Computed values

compound  symmetry  system  theory  density of states within about 0.4 eV of the Fermi energy [states/eV per atom]
Pd6AuAg  P4/mmm, tetragonal  neutral palladium-on-silver antisite defect, supercell size: 32 atoms  DFT (r2SCAN)  1.275